Q: What does r²SCAN+rVV10 give for (0001)-oriented wurtzite AlN between shorted (110)-oriented tungsten electrodes (10 cation planes thick, bcc W strained to fit the film, abrupt single-domain model, at the interface that the polarization points away from) (remark: not checked against measurements)?
A: The vertical distance between the outermost film cations and the electrode's surface plane is 2.62 Å, the electrode rumpling (first atomic layer) is 0.05 Å, the electrode Bader charge (half nearest the interface) is 4.09 e/nm², the avg. Bader charge, outermost film N is -2.16 e and the maximum height of the film's N atoms above its outermost cation plane is 0.73 Å.

Task: estimate the RPBE//rev-vdW-DF2 result for the reaction SiHI* → SiI* + H* on Si-terminated ZrSi2(021) (axes c < a < b).
Answer: intrinsic activation energy of the surface step, from the adsorbed reactant 0.24 eV

Q: What does scalar-relativistic MP2 give for an isolated pair of neutral N and Tc atoms (lowest electronic state found, head-on collision, by centre-of-mass energy) (remark: not checked against measurements)?
A: The internuclear separation at closest approach for E = 1 eV is 1.251 Å, the internuclear separation at closest approach for E = 3 eV is 1.217 Å, the internuclear separation at closest approach for E = 10 eV is 1.131 Å, the internuclear separation at closest approach for E = 30 eV is 0.995 Å, the internuclear separation at closest approach for E = 100 eV is 0.809 Å and the internuclear separation at closest approach for E = 300 eV is 0.627 Å.

Q: What does r²SCAN on HSE06 geometries give for Cu on Zn's site next to a vacancy of Zn in wurtzite ZnO in P63mc (charge 0, spin 3/2, about C1 symmetry, nucleus: Cu with 4 O at 1.82 to 1.94 Å, part of the defect and with the most spin) (remark: another electronic state than HSE06's; sensitive to the k-mesh)?
A: The ∫(ρ↑ − ρ↓) dV over the atom's Voronoi cell is 0.899 electrons.

Task: estimate the HSE06 on r²SCAN+rVV10 geometries result for B3-type AlN with cation-site occupancies of 25% Zn and 12.5% V (stress-free, one quasi-random Al30Zn12V6N48 cell) (remark: not checked against measurements).
Answer: VBO vs. wurtzite phase, anion-site alignment -0.22 eV and ΔE_c relative to wurtzite (anion-aligned) 0.12 eV

Task: estimate the r²SCAN-D4//ωB97X-D3(BJ) result for the Cl-loss channel forming PdCl⁻ in DEA to gaseous PdCl₂ (remark: not checked against measurements).
Answer: thermochemical reaction threshold ΔE(0 K) 0.74 eV

Task: estimate the PW6B95-D3(BJ)//ωB97X-D3(BJ) result for the gas-phase abstraction Mo(N(CH3)2)4 + H → Mo(CH3NCH2)(N(CH3)2)3 + H2 (remark: the same calculation in ωB97M-V missed its lab check on activation energies; part of the path wasn't followed, so the barrier may be higher).
Answer: Δ‡H at 298 K (doublet PES, referenced to separated reactants) -68.6 kJ mol⁻¹

Q: What does DD-r²SCAN give for a substitutional K impurity at the Al site in wurtzite AlN in P6₃mc (in its lowest form at each charge) (remark: not checked against measurements)?
A: The lowest eigenvalue of the elastic dipole tensor in charge state -1, with the Fermi level at the VBM (positive for lattice expansion) is 13.2 eV, the elastic dipole tensor, middle principal component, q = -1, E_F at VBM, positive if the defect expands the lattice is 26.0 eV and the maximum eigenvalue of the elastic dipole tensor P_ij for q = -1 and E_F = E_VBM (positive = expansive) is 28.1 eV.